Simulation summary

tantalum-doped c-SrTiO₃ (Pm-3m) (Ta on 6.25% of Ti sites, 1.0×10²¹ Ta atoms per cm³), periodically repeated neutral dopants, lattice constants fixed at the undoped r2SCAN values, no SOC
functional: LAK on r²SCAN geometries
remark: not checked against measurements
calculated band gap of the undoped host: 2.494 eV

antimony-doped 2H-MoTe₂ (P63/mmc) at a doping concentration of 1.6×10²¹ cm⁻³ (6.25% of Te sites), layered bulk crystal, periodic neutral dopants, pristine r2SCAN+rVV10 cell, no SOC
functional: HSE06 on r²SCAN+rVV10 geometries
remark: not checked against measurements
calculated band gap of the undoped host: 1.181 eV